Computed values

## MgZn3O4 (P3m1), P substituting for O (site 2 of 4), 1 in 16
DFT-PBEsol results
a: 3.271 Å
c: 10.57 Å
average of the 4 shortest interatomic distances from the doping site: 2.224 Å
change in cell volume per atom: 3.523 %